Calculated properties

With r²SCAN, we obtain for S3TaTl (No. 62) a formation energy from the elements of -0.96 eV per atom.
With r²SCAN+rVV10, we obtain for BLaPt4 (No. 191) a formation energy from the elements of -0.87 eV per atom.